tetragonal intermetallic Ni$_{2}$MnGa(100) surface (space group I4/mmm), 7.5 Å thick layer | r²SCAN | electronic DOS in a window of about ±0.2 eV centered on the Fermi energy: 0.557 states/eV per atom | spin polarization near the Fermi level: -20.43 % | maximum spin magnetic moment on a single atom: 4.111 Bohr magnetons